Simulation summary

crystal & symmetry & functional & Hf 5d PDOS per atom integrated over occupied states & occupied Hf 5d band centre relative to E$_{F}$ [eV] & Zr 4d PDOS per atom integrated over occupied states & occupied Zr 4d band centre relative to E$_{F}$ [eV] & Al 3p PDOS per atom integrated over occupied states & occupied Al 3p band centre relative to E$_{F}$ [eV] \\
\hline
ordered Hf$_{0.5}$Zr$_{0.5}$Al & P4/mmm & r2SCAN meta-GGA & 3.2 & -1.95 & 3.2 & -1.74 & 2.2 & -2.80 \\